With HSE06, we obtain for MnPdF6 (Fm-3m) a largest atomic moment of 2.63 μB, a magnetisation of 0.47 T and a lead of parallel spins over the best other order of 32 meV per magnetic atom.